First-principles data

* Pr2B4O8ICl [#1]: r2SCAN+rVV10 E_f -2.83 eV atom⁻¹
* NaTi(CN2)2 [#60]: DFT (r2SCAN) E_f -0.62 eV atom⁻¹
* Sn5C [#2]: DFT (r2SCAN) E_f 0.38 eV atom⁻¹
* hafnia [#205]: DFT (r2SCAN) E_f -3.65 eV atom⁻¹ [experiment: HfO2 (monoclinic, P21/c): formation enthalpy -1144.7 kJ/mol, or -3.9547 eV/atom (298 K)]
* SrCaSi2F12 [#111]: DFT (r2SCAN) E_f -3.76 eV atom⁻¹
* SrFe4O7 [P-31c]: r2SCAN+U E_f -1.96 eV atom⁻¹
* CaZr5C3 [#13]: DFT (r2SCAN) E_f -0.68 eV atom⁻¹
* La12Cu5AlSi3S28 [#143]: rev-vdW-DF2 E_f -1.70 eV atom⁻¹
* Cr2Si5O12 [#1]: r2SCAN+U E_f -2.79 eV atom⁻¹
* Bi6Po2Te4Se3 [#164]: r2SCAN+D4 E_f -0.32 eV atom⁻¹
* BaCoRuH6 [Cc]: r2SCANh E_f -0.34 eV atom⁻¹
* Mn2GaPo [#139]: DFT (r2SCAN) E_f -0.20 eV atom⁻¹
* SrZnGa2S5 [#1]: DFT (r2SCAN) E_f -1.22 eV atom⁻¹
* LaGa3O3 [#1]: DFT (r2SCAN) E_f -2.05 eV atom⁻¹
* Ga19Ru4O15 [#2], spin-paired calculation: DFT (r2SCAN) E_f -1.44 eV atom⁻¹
* zinc orthoborate [#167]: DFT (r2SCAN) E_f -2.00 eV atom⁻¹
* CoAgGe [#14]: DFT (r2SCAN) E_f 0.01 eV atom⁻¹
* Cr2InSi [#2]: DFT (r2SCAN) E_f -0.06 eV atom⁻¹
* GeTaO4 [#59]: DFT (r2SCAN) E_f -2.44 eV atom⁻¹
* SnSF2 [#129]: r2SCAN+rVV10 E_f -1.82 eV atom⁻¹
* CuBS2 [#111]: DFT (r2SCAN) E_f -0.25 eV atom⁻¹
* Na2CdGeS4 [#7], spin-paired calculation: r2SCAN+rVV10 E_f -0.93 eV atom⁻¹
* VGe2 [P6222]: DFT (r2SCAN) E_f -0.13 eV atom⁻¹
* CmTeI [#59]: r2SCAN+rVV10 E_f -1.53 eV atom⁻¹
* ZnGa2TiO6 [#8], spin-paired calculation: DFT (r2SCAN) E_f -2.37 eV atom⁻¹
* pyrochlore gadolinium hafnate: DFT (r2SCAN) E_f -3.82 eV atom⁻¹
* CsInTe2 [C2/c]: r2SCAN+rVV10 E_f -0.92 eV atom⁻¹
* ZrFe5Ge [#129]: DFT (r2SCAN) E_f -0.23 eV atom⁻¹
* K4CdAsP [P21/m]: DFT (r2SCAN) E_f -0.51 eV atom⁻¹
* Fe2Pd6B [Fm-3m]: DFT (r2SCAN) E_f -0.17 eV atom⁻¹
* Mg4TaN4 [#2]: DFT (r2SCAN) E_f -1.05 eV atom⁻¹
* Sr3ScInSb4 [#115]: DFT (r2SCAN) E_f -0.85 eV atom⁻¹